First-principles data

[harmonic transition-state theory on r2SCAN+rVV10//rev-vdW-DF2] the reaction Si3H8* → SiH3SiHSiH3* + H* on Si-terminated tetragonal MoSi2(112) precovered with 2.4 (CH3)3CN per nm², 1.65 nm² cell (remark: the same calculation in rev-vdW-DF2 missed its lab check on clean surfaces' barriers; the barrier may be too low, as DFT didn't follow the whole path): log10 of the forward rate constant in s⁻¹ at 200 °C = 4.0, log10 of the forward rate constant in s⁻¹ at 300 °C = 5.3, log10 of the forward rate constant in s⁻¹ at 400 °C = 6.2, base-10 logarithm of the reaction probability per incident gas molecule at 300 °C, if not blocked by the layer = -8.2